DFT results

Formula	Symmetry	Method	Result
Sc2PtSi2	P4/mbm	r2SCAN meta-GGA	average QTAIM atomic volume of Sc 11.2 Å³; average QTAIM atomic volume of Pt 26.3 Å³; average QTAIM atomic volume of Si 17.5 Å³
ZrTi3As4	P3m1	r2SCAN meta-GGA	average QTAIM atomic volume of Zr 14.3 Å³; average QTAIM atomic volume of Ti 10.4 Å³; average QTAIM atomic volume of As 24.8 Å³
grossular garnet Ca3Al2Si3O12	-	r2SCAN meta-GGA	average QTAIM atomic volume of Ca 10.8 Å³; average QTAIM atomic volume of Al 3.2 Å³; average QTAIM atomic volume of Si 2.8 Å³; average QTAIM atomic volume of O 13.4 Å³
C12H6N2S3	#2	r2SCAN+rVV10	average QTAIM atomic volume of C 10.0 Å³; average QTAIM atomic volume of H 6.5 Å³; average QTAIM atomic volume of N 15.7 Å³; average QTAIM atomic volume of S 26.3 Å³